Computed values

Mg2ZnN2 (I4/mmm), (001) face, terminated by Mg over N, from the bulk band edges by r2SCAN meta-GGA -> electron affinity 2.2 eV
Zn2SnO4 (P4122), point defect Zn_Sn by r2SCAN with HSE06 band edges (remark: further charges may be stable) -> (−2/−1) level relative to the valence band maximum 1.95 eV, (−2/−1) level's depth below the conduction band minimum 1.31 eV
HgGa4As4Se (R3m), point defect Se_As, Wyckoff 3a (0, 0, 0.05), at the chemical potential limit that most favors the defect by r2SCAN+rVV10 with HSE06 band edges -> ΔHf (EF = E_VBM + Eg/2) 0.35 eV
CuAlP2Se6 (R3), point defect As_Se, 9b site (0.03, 0.65, 0.98) by r2SCAN+rVV10 with HSE06 band edges -> no. of unpaired electrons for defect charge +1 0.00, no. of unpaired electrons for defect charge 0 1, no. of unpaired electrons for defect charge -1 0.00
alpha-Al2O3 (R-3c), Hf on Al's site next to Hf on Al's site by HSE06 hybrid DFT (remark: some electrons of Hf_Al–Hf_Al(-3) may be the host's own; shallow levels aren't counted) -> lower limit of the stable charge-state range -3 e
BAs, interstitial lithium (Li_i) diffusion, zinc-blende, q = +1 by RPA+ on HSE06's orbitals (remark: this method missed its lab check) -> migration energy barrier for 3D percolation 1.38 eV
Ba2CaWN4 (Fddd), Ca migration by the vacancy mechanism, charge: 2, path: the easiest that leads in all three directions by r2SCAN on a learned potential's paths -> activation energy for migration in all three dimensions 3.79 eV
Bi2Mg4O9 (P-3c1), point defect Va_Mg, Wyckoff position 4d (1/3, 2/3, 0.31) by r2SCAN with HSE06 band edges (remark: further charges may be stable) -> (−2/−1) level relative to the valence band maximum 1.69 eV, (−2/−1) level's depth below the conduction band minimum 1.16 eV